Compound  Space group  System  Functional  Remark  Result
Ti3Bi  I4/mcm  (100) surface, 10.7 Å film  BEEF-vdW  -  electronic density of states near the Fermi level (within about 0.2 eV) 1.326 states/eV per atom
IrRh2Zn  I-4m2  -  rVV10  -  electronic density of states near the Fermi level (within about 0.2 eV) 0.691 states/eV per atom; ⟨vF⟩ 3.535 10⁵ m/s
Ti4Nb3  I4/mmm  (110) surface, 4.6 Å slab  HSE  -  electronic density of states near the Fermi level (within about 0.2 eV) 0.981 states/eV per atom
TaW2Mo  P4mm  (110) surface, 6.7 Å slab  SG4  -  electronic density of states near the Fermi level (within about 0.2 eV) 1.010 states/eV per atom
bcc chromium  -  (311) surface, 11.5 Å slab  r²SCAN  -  electronic density of states near the Fermi level (within about 0.2 eV) 0.709 states/eV per atom
Hf5NbFe4  P4/mmm  (110) surface, 6.6 Å slab  GGA-PBEsol  -  electronic density of states near the Fermi level (within about 0.2 eV) 1.058 states/eV per atom; spin polarisation of the electronic states near the Fermi level -32.64 %; highest spin magnetic moment among all atomic sites 0.968 Bohr magnetons
IrGeSe  -  (001) film, about 14 Å thick (on the ordered crystal's own axes), with S for the outermost Se  r²SCAN  -  electronic density of states near the Fermi level (within about 0.2 eV) 0.232 states/eV per atom
PdSn  P63/mmc  (10-10) surface, 10.6 Å slab  r²SCAN  -  electronic density of states near the Fermi level (within about 0.2 eV) 0.475 states/eV per atom
BaCaAu2  Fm-3m  (110) surface, 8.0 Å film  GGA-PBEsol  doubtful  electronic density of states near the Fermi level (within about 0.2 eV) 0.740 states/eV per atom
MgPtPdAl  F-43m  -  r2SCAN+SOC  -  electronic density of states near the Fermi level (within about 0.2 eV) 0.366 states/eV per atom; ⟨vF⟩ 8.754 10⁵ m/s
MoRh3Zn2  P4/mmm  -  OFR2  -  electronic density of states near the Fermi level (within about 0.2 eV) 0.619 states/eV per atom
ordered Ba0.5Sr0.5  I41/amd  -  r²SCAN  -  electronic density of states near the Fermi level (within about 0.2 eV) 1.091 states/eV per atom
Ir3Cu4Al3  P2/m  (100) surface, 16.9 Å film  r2SCAN+SOC  -  electronic density of states near the Fermi level (within about 0.2 eV) 0.448 states/eV per atom
Sc4RhPd3  P4/mmm  (110) surface, 11.3 Å film  GGA-PBEsol  doubtful  electronic density of states near the Fermi level (within about 0.2 eV) 0.640 states/eV per atom
YRhZn  P-62m  (10-10) surface, 12.2 Å slab  GGA-PBEsol  doubtful  electronic density of states near the Fermi level (within about 0.2 eV) 0.410 states/eV per atom
SrMnIrP2  I-4m2  (100) surface, 7.9 Å slab  vdW-DF-C09  -  electronic density of states near the Fermi level (within about 0.2 eV) 0.578 states/eV per atom; spin polarisation of the electronic states near the Fermi level -45.28 %; highest spin magnetic moment among all atomic sites 2.582 Bohr magnetons
Ta4Ru  I4/m  (100) surface, 3.6 Å film  r2SCAN+D3(BJ)  -  electronic density of states near the Fermi level (within about 0.2 eV) 0.940 states/eV per atom
Ag3Cu  -  (0001) film, approx. thickness 9 Å, Au instead of the outermost Ag  HSE  doubtful: the k-mesh, or the interpolation on it, may be too coarse  electronic density of states near the Fermi level (within about 0.2 eV) 0.287 states/eV per atom
Y5PtZn4  P4/mmm  (101) surface, 10.4 Å film  GGA-PBEsol  -  electronic density of states near the Fermi level (within about 0.2 eV) 0.941 states/eV per atom
Ni2Si  -  (100) film, about 8 Å thick, with Pd for the outermost Ni  DFT-LDA  -  electronic density of states near the Fermi level (within about 0.2 eV) 0.363 states/eV per atom
ScCoGe  -  (10-10) film, ~11 Å thick, indexed on the ordered crystal's axes, outermost Sc replaced by Y  HSE  -  electronic density of states near the Fermi level (within about 0.2 eV) 0.503 states/eV per atom
CsCl-type LuCd  Pm-3m  (110) surface, 15.3 Å film  vdW-DF-cx  -  electronic density of states near the Fermi level (within about 0.2 eV) 0.995 states/eV per atom
Sc2O  I41/amd  (101) surface, 11.9 Å slab  vdW-DF-cx  -  electronic density of states near the Fermi level (within about 0.2 eV) 0.921 states/eV per atom
Sc3Pt2In  P4/mmm  (110) surface, 9.3 Å slab  GGA-PBEsol  -  electronic density of states near the Fermi level (within about 0.2 eV) 0.654 states/eV per atom